Calculated properties

Crystal	Case	Method	Remark	Segregation energy with the solute's ground-state site in bulk CuAl2 taken as zero (negative when bound) [eV]
θ-CuAl2 asymmetric 31° (-5 -3 4)/(-3 2 1) GB with interstitial C	site ranked 50 of 95 from the most stable by a learned potential, 0.91 solute atoms per nm²	PBEsol	not checked against measurements	0.27